MACE-MPA-0 (machine-learned potential) run on B2 CoTi (Pm-3m, no. 221) (remark: without LO-TO splitting) finished: highest zone-center phonon = 158 cm-1
PET-OMat-S (machine-learned potential) run on PbFe2HfO6 (R32, no. 155) finished: volume = 12.0 Å³/atom
r²SCAN run on ZrSnSe4, sheet, +1.5% biaxial strain in its plane finished: electron affinity = 6.23 eV
r²SCAN run on Ga3P2Sb (I-4m2, no. 119) finished: elastic constant C33 = 119.1 GPa, elastic constant C44 = 57.01 GPa, Poisson's ratio (Hill average) = 0.243, Vickers hardness (empirical estimate) = 7.043 GPa, longitudinal speed of sound in a polycrystal = 5.396 km/s, transverse speed of sound in a polycrystal = 3.145 km/s